Q: What does rev-vdW-DF2 give for a neutral B interstitial in delta-MoN [P63mc] (32-atom cell)?
A: The electronic DOS in a window of about ±0.4 eV centered on the Fermi energy is 0.418 states/eV per atom.

Q: What does DFT (PBE) give for TaMoSe₃Te [No. 156] (remark: doubtful)?
A: The electronic DOS in a window of about ±0.4 eV centered on the Fermi energy is 0.434 states/eV per atom.